Compound	Space group	Method	Result	lab value
MgMn7	Im-3m	r2SCAN meta-GGA	largest atomic magnetic moment 3.94 μ_B; μ_0M 0.40 T; magnitude of the spin polarisation P at the Fermi energy 12 %; FM stabilisation energy against the most favourable competing order -219.9 meV per magnetic atom	-
MgNiCr4S8	I-4m2	r2SCAN meta-GGA	largest atomic magnetic moment 2.73 μ_B; μ_0M 0.46 T; FM stabilisation energy against the most favourable competing order -65 meV per magnetic atom	-
ZrFe5Ge	Pmn21	r2SCAN meta-GGA	largest atomic magnetic moment 2.80 μ_B; μ_0M 1.45 T; magnitude of the spin polarisation P at the Fermi energy 26 %; FM stabilisation energy against the most favourable competing order 24 meV per magnetic atom	-
NiMn2TeO6	R3	r2SCAN+U	largest atomic magnetic moment 4.17 μ_B; μ_0M 0.21 T; FM stabilisation energy against the most favourable competing order -28.7 meV per magnetic atom	-
CoSnF7	P-1	HSE06+D3	largest atomic magnetic moment 3.17 μ_B; μ_0M 0.00 T; FM stabilisation energy against the most favourable competing order -89 meV per magnetic atom	-
ordered Mn2Ga0.5Al2.5	C2/m	r2SCAN meta-GGA	largest atomic magnetic moment 3.04 μ_B; μ_0M 0.89 T; magnitude of the spin polarisation P at the Fermi energy 18 %; FM stabilisation energy against the most favourable competing order 24 meV per magnetic atom	-
CoGa2VTe6	R-3m	r2SCAN+rVV10	largest atomic magnetic moment 2.37 μ_B; μ_0M 0.00 T; magnitude of the spin polarisation P at the Fermi energy 0.00 %; FM stabilisation energy against the most favourable competing order -56 meV per magnetic atom	-
MnP-type ferrous sulfide	-	r2SCAN+rVV10	largest atomic magnetic moment 3.16 μ_B; μ_0M 0.00 T; FM stabilisation energy against the most favourable competing order -199 meV per magnetic atom	FeS (hexagonal): ordered moment = 4 μB (for Fe, neutron diffraction)